First-principles data

At the r²SCAN+rVV10 level, ordered Sr3As1.5P0.5 (space group P21/c, no. 14) shows a C44 of 15.5 GPa, a C55 of 4.1 GPa, a C66 of 20.2 GPa, a C15 of 0.0 GPa, a C25 of -1.8 GPa and a C35 of 0.8 GPa.